| crystal | symmetry | method | remark | result |
|---|---|---|---|---|
| ZrBr3Cl | P1 | PBE+D3(BJ) | - | avg. NN distance (Br) 2.566 Å |
| ordered CsPbBr2.75Cl0.25 | Pm | DFT (PBEsol) | - | avg. NN distance (Br) 2.971 Å; avg. NN distance (Cl) 2.949 Å |
| CsAuBr3 perovskite | I4/mmm | DFT (PBE) | doubtful | avg. NN distance (Br) 2.506 Å |
| Rb3Ge3BrCl2I6 | Cm | DFT (PBEsol) | - | avg. NN distance (Br) 2.544 Å; avg. NN distance (Cl) 2.350 Å |
| Rb3Ge3Br2ClI6 | Cm | DFT (PBEsol) | - | avg. NN distance (Br) 2.539 Å; avg. NN distance (Cl) 2.357 Å |
| TaYBr3Cl5 | P1 | PBE+D3(BJ) | - | avg. NN distance (Br) 2.579 Å |
| CsRbSnIBr5 | Imm2 | DFT (PBEsol) | - | avg. NN distance (Br) 2.626 Å |
| ZrBr4 | P2/c | PBE+D3(BJ) | - | avg. NN distance (Br) 2.568 Å |
| ordered Hf0.5Zr0.5Br1.5Cl2.5 | P1 | PBE+D3(BJ) | - | avg. NN distance (Br) 2.529 Å |